[r2SCAN+rVV10] H2Se (Pbcm): distance to the next valence band = 0.00 eV
[r2SCAN] intermetallic MgHfIrAl (F-43m): volume = 16.3 Å³ per atom